Calculated properties

[mBEEF] In₂SbBi (P-4m2), neutral Bi on the Sb site (BiSb), supercell size: 32 atoms, reference: pure elements (remark: doubtful: it includes the strain energy of another functional's geometry): defect formation energy = 0.2 eV
[r2SCAN] Ag₂Al (P-62m): mean density of states in a window of roughly ±0.4 eV centred on EF = 0.255 states/eV per atom
[r2SCAN] Zr₂VSe₆, neutral vanadium on the Zr site in a sheet, supercell size: 36 atoms, reference: pure elements: defect formation energy = 2.3 eV
[r2SCAN] CuGaGe(110) slab (F-43m), 4.1 Å thin film: surface formation energy = 0.9 J/m2
[rVV10] VHf₃TaS₁₀ (P3m1), neutral interstitial Hf (Hfᵢ), cell size N_atoms = 45: mean density of states in a window of roughly ±0.4 eV centred on EF = 0.457 states/eV per atom, DOS spin polarization near EF = 33.19 %, largest atomic spin magnetic moment = 1.195 Bohr magnetons
[PBEsol] HfTi₇Ta₄Fe₄ (C2/m) (remark: doubtful: it relaxed to a cell whose proportions differ from the given one's by over 8%): mean density of states in a window of roughly ±0.4 eV centred on EF = 1.067 states/eV per atom, DOS spin polarization near EF = 1.43 %, largest atomic spin magnetic moment = 0.251 Bohr magnetons, alloy formation enthalpy from the I4/mmm parent compounds Ti₂TaFe and Hf₂TaFe = 9.727 meV/atom
[HSE06] Sc₂Zr₃Zn₂(11-20) slab (R3m), 11.9 Å thin film: computed electronic band gap = 0.0 eV
[vdW-DF2] Sr2IrGaO6 (C2/m), neutral O interstitial, 30-atom cell, from the pure elements (remark: doubtful: it includes the strain energy of another functional's geometry): defect formation energy = 2.6 eV
[r2SCAN+rVV10] beta-technetium trichloride, neutral Cl vacancy defect (VCl) (site 2 of 2), 32-atom supercell, Cl-rich conditions: defect formation energy = 3.1 eV
[HSE06] Pt₅Al(100) slab (C2/m), 17.2 Å thin film: mean density of states in a window of roughly ±0.2 eV centred on EF = 0.559 states/eV per atom
[r2SCAN+SOC] Zr3Ir2RhGa3 (P-62m), (10-10) surface, 18.6 Å film (remark: doubtful): mean density of states in a window of roughly ±0.2 eV centred on EF = 0.559 states/eV per atom
[HSE06] CaMgScIn (F-43m), Li-for-Mg substitution (LiMg), 1 in every 8 substituted: mean density of states in a window of roughly ±0.4 eV centred on EF = 0.467 states/eV per atom
[HISS] LiRuBi₂O₆ (P2₁/c) (remark: not the ground state): computed maximum bandgap in the neighbourhood of the Fermi energy = 1.746 eV, computed energy separation between the highest filled and lowest empty states = 1.746 eV, largest atomic spin magnetic moment = 1.897 Bohr magnetons
[HISS] Ta2Pt4Ni3 (C2/m), (001) surface, 15.1 Å film: computed electronic band gap = 0.0 eV
[PBEsol] Mg2Cd2S3Se (Cm), (010) surface, 4.1 Å film: surface formation energy = 0.4 J/m2
[PET-MAD-S 1.6 (machine-learned potential)] Sn₄SeSTe₂ (Pm): Hill shear modulus = 11.88 GPa, Young's modulus E in the Hill approximation = 30.12 GPa, largest normal-mode wavenumber at the simulation cell's Brillouin-zone center = 254.7 cm^-1, alloy formation enthalpy from the Pmc21 parent compounds Sn₂STe and Sn₂SeTe = 0.864 meV/atom, Voigt-Reuss-Hill Poisson ratio ν_VRH = 0.268, polycrystalline longitudinal sound velocity = 2.559 km s⁻¹
[r2SCAN] ScZr₃Co₈ (R3m), Ti-for-Sc substitution (TiSc), 1 in every 4 substituted: unit cell dimension a = 4.817 Å, length of lattice vector c = 23.60 Å, average distance from the dopant site to its 16 nearest neighbors = 2.820 Å, volumetric strain based on volume per atom = -0.487 %
[HSE06] Mo₃ReS₄Se₄ (Imm2), W-for-Mo substitution (WMo) (next to 4 S and 2 Se), 1 in every 6 substituted (remark: doubtful: it includes the strain energy of another functional's geometry): substitution energy = 0.3 eV
[PBEsol] BeZn4Te5 (Cm): median photon energy of the optical transitions = 4.466 eV
[PBEsol] Sc₃Rh₂Al(110) slab (P4/mmm), 6.8 Å thin film: surface formation energy = 1.6 J/m2
[Stillinger-Weber (force field)] HgZn₄S₂Te₃ (Cm): Hill shear modulus = 28.86 GPa, Young's modulus E in the Hill approximation = 77.29 GPa, Voigt-Reuss-Hill Poisson ratio ν_VRH = 0.339, polycrystalline longitudinal sound velocity = 4.494 km s⁻¹, polycrystalline transverse sound velocity = 2.219 km s⁻¹, θD from elastic constants = 251.2 K
[PBEsol] Ta5Mo4Pt (P4/mmm), (101) surface, 12.6 Å film (remark: doubtful: the cells may differ in a second way, such as a distortion that only some of them made, so their differences needn't come from the stated change): mean density of states in a window of roughly ±0.2 eV centred on EF = 0.766 states/eV per atom
[r2SCAN+rVV10] MgZn₆Se₇ (R3m), neutral Se vacancy defect (VSe) (site 6 of 7), supercell size: 42 atoms, reference: pure elements: defect formation energy = 3.9 eV
[HSE06+D3(BJ)] Hf₂ZrTi₂S₁₀ (C2/m), free-standing 2D crystal, 1L: computed Eg^dir = 1.416 eV